According to r²SCAN, B5AlP5As (space group P3m1, #156) (uniaxial strain ε = +3% along [11-20]) has an average transverse strain of -0.374 %. According to PET-OMat-S (machine-learned potential), CsSiS3 (space group P-1, #2) has a mean atomic volume of 29.3 Å³/atom.